Task: estimate the RPBE on r2SCAN geometries result for the Si PKA in Si in Fd3̄m (single 14.3 eV recoil along [1 0.47 0.85] in a 144-atom cell at 0 K, 4-fold Si coordination, launched 16° from the vector to a bonded neighbour, initial line of flight passing 0.7 Å from the Si atom 2.3 Å ahead) (remark: not checked against measurements).
Answer: highest potential energy of any trajectory frame, referenced to the ideal crystal 11.06 eV

Task: estimate the r2SCAN molecular dynamics result for a recoiling Si atom in Si3N4 (β-Si3N4 structure, bonded to 4 N, 182-atom cell at 0 K, kicked about 3° off [10-10], 51° from pointing at a bonded neighbour, on a line that passes 1.1 Å from the Si atom 2.8 Å ahead, one trajectory after a recoil of 35.7 eV).
Answer: ΔE_pot at 37.35 fs (relative to the pristine crystal) 26.17 eV, ΔE_pot at 57.41 fs (relative to the pristine crystal) 28.17 eV, ΔE_pot at 83.81 fs (relative to the pristine crystal) 23.80 eV, ΔE_pot at 125.07 fs (relative to the pristine crystal) 21.55 eV and ΔE_pot at 185.96 fs (relative to the pristine crystal) 21.86 eV